First-principles data

We ran ωB97M-V/C-PCM//B3LYP-D4 with no outer waters on aqueous complex formation ([Hg(C2H8N2)(H2O)3]^2+ + C2H8N2 = [Hg(C2H8N2)2]^2+ + 3 H2O) (ligand, in any protonation state: ethylenediamine) (remark: the same calculation in ωB97M-V/SMD missed its lab check) and found that its log₁₀ K_bind (25 °C) is 19.4.
When an O atom (bonded to H and C; accepting an H bond from O, donating an H bond to O) of intact adsorbed acetylacetone (enol) on α-Al2O3 with a hydroxylated (0001) facet carrying terminal OH at 5.1 nm⁻² and bridged OH at 5.1 nm⁻² (surface coverage 0.73 nm⁻²) is calculated with PBEsol ΔSCF on r2SCAN+rVV10 geometries (remark: a bond of the surface opens), the O 1s binding energy (referenced to the vacuum level of the adsorbate-free surface, calibrated to one measured line) is 539.36 eV and the XPS chemical shift of O 1s from the substrate component is 2.85 eV.
We ran HSE06-D3(BJ)//r2SCAN+rVV10 on the reaction Co* + ZrCl4(g) → [1 Zr in Co's place, with 2 Cl adsorbed]* + CoCl2(g) at a top Co atom (originally bonded to 5 O) on bare CoO(100) (1.42 nm² cell) (remark: not checked against measurements) and found that its energy change of the conversion reaction is -1.97 eV.
We ran LAK on r2SCAN geometries on an O atom (bonded to 1 In and 3 Zn; 3.36 Å from the defect) at an O vacancy (charge 0; the missing O was bonded to 4 Zn; nearest metals Zn at 1.2 Å, Zn at 1.5 Å, Zn at 2.6 Å, Zn at 3.0 Å and Zn at 3.0 Å) in amorphous oxide of In and Zn in the atomic ratio 1:3 (remark: such values missed their lab check; a learned potential made the glass; it may ionize in a larger cell; includes a lasting rearrangement of the glass) and found that its C_Q (e²qQ/h) of ¹⁷O is -3.25 MHz.
When polar orthorhombic (Pca21) ZrO2 with N on 1.56% of the anion sites and Cl on 1.56% of the anion sites (stress-free, Zr32O62NCl cell, uniform polarization reversal with the polar and spacer layers swapping roles) is calculated with r2SCAN+rVV10, the mean anion displacement relative to the cations is 0.540 angstrom and the anion effective charge Z_eff averaged over its displacement is -1.95 e.
When antipolar o-Hf0.5Zr0.5O2 (Pbca) with 6.25% of cation sites occupied by Y and 3.12% by W (zero stress, one Zr15Hf14Y2WO64 special quasirandom structure (SQS)) is calculated with HSE06 on r2SCAN+rVV10 geometries (remark: not checked against measurements), the energy difference from the polar Pca2_1 phase, E − E(Pca2_1) is -9.4 meV per formula unit.
When gaseous SeH(OSiMe3) (name: hydrido(trimethylsiloxo)selenium) is calculated with PBE0-D3(BJ)//ωB97X-D3(BJ) (remark: not checked against measurements), the IP_vert is 8.72 eV, the IE_ad is 8.11 eV, the adiabatic electron affinity is 1.01 eV and the VDE of the anion is 2.84 eV.
When an O atom (bonded to 2 In and 2 Ga; 3.58 Å from the defect) at an O vacancy (charge 0; the missing O was bonded to 3 In and 1 Ga; nearest metals Ga at 1.5 Å, In at 2.0 Å, In at 2.4 Å, In at 2.5 Å and Ga at 3.5 Å) in amorphous oxide of In and Ga in the atomic ratio 1:1 is calculated with r²SCAN (remark: such values missed their lab check; a learned potential made the glass), the C_Q (e²qQ/h) of ¹⁷O is -1.84 MHz and the ηQ is 0.30.
We ran PBEsol ΔSCF on r2SCAN+rVV10 geometries on a surface Co atom (bonded to 9 Co, and to C and O of the adsorbate; 0.1 Å above the adsorbate-free surface's top heavy atom) beside the adsorbed product of the step OMe* → H2C=O* + H* (earlier: OMe is adsorbed alone) on bare Co(0001) surface (surface coverage 1.19 nm⁻²) (remark: the product may have lower forms; about the mean of a spin-split line) and found that its XPS chemical shift of Co 2p3/2 from the substrate component is -0.03 eV.
When indium-doped ZrO2, monoclinic P21/c polymorph, 6.25% cation-site substitution, 1.56% of O sites vacant as compensation (coherent with the (001) plane of the polar phase at +2% biaxial strain, in its own most stable orientation, one SQS supercell (Zr30In2O63)) is calculated with HSE06 on r2SCAN+rVV10 geometries (remark: not checked against measurements), the highest occupied state relative to that of the polar Pca2_1 film (anion alignment) is 0.07 eV and the anion-aligned conduction band edge, with the polar Pca21 film's conduction band edge as zero is 0.04 eV.
When a defect pair of a Ba substitutional on Hf and H in an interstitial position (Ba_Hf–H_i) in baddeleyite-type HfO2 (overall spin moment 1 μB when the defect charge is -2, 0 μB when it is -3) is calculated with r²SCAN (remark: one charge is never the lowest (negative U); this method missed its lab check), the (2-/3-) defect level above the top of the valence band is 1.77 eV and the (2-/3-) defect level below the bottom of the conduction band is 2.82 eV.
When a (111) superlattice composed of the perovskites BaTiO3 and BaZrO3 (alternating layers 3 and 1 cation planes thick, mechanically free) is calculated with HSE06 on r2SCAN+rVV10 geometries (remark: not checked against measurements), the formation energy relative to 0.75 perovskite BaTiO3 + 0.25 perovskite BaZrO3 is 24.1 meV per formula unit.